DFT results

r²SCAN on HSE06 geometries predicts that a substitutional Mg impurity at the Si site complexed with a substitutional Sc impurity at the Si site in 4H-silicon carbide (4H polytype, charge -1, spin 1, on the hexagonal site of Si and the quasi-cubic site of Si, about C1 symmetry, nucleus: Si with 4 C at 1.85 to 1.89 Å, 3.44 Å from the atom with the most spin) (remark: the ground state is unsure; the isotropic part lacks core polarization) has an isotropic HFCC of ²⁹Si of 13.2 MHz and a ²⁹Si anisotropic HFCC A_aniso (A∥ = A_iso + 2A_aniso) of -0.69 MHz.

PBEsol on HSE06 geometries gives a substitutional Be dopant in silicon (charge -1, spin 1/2, about Cs symmetry, nucleus: Si with 1 Be at 2.21 Å and 3 Si at 2.35 to 2.38 Å, 3.64 Å from the atom with the most spin, mean of 2 alike) (remark: probably depends on the cell's size; the isotropic part lacks core polarization) an isotropic HFCC of ²⁹Si of -6.50 MHz and a ²⁹Si anisotropic HFCC A_aniso (A∥ = A_iso + 2A_aniso) of -2.89 MHz.